Calculated properties

crystal	symmetry	functional	V/N [Å^3/atom]
TlAs	P2$_{1}$2$_{1}$2$_{1}$, No. 19	r2SCAN+rVV10	28.2
RbNbS$_{2}$	P6$_{3}$/mmc, No. 194	GGA-PBE	21.5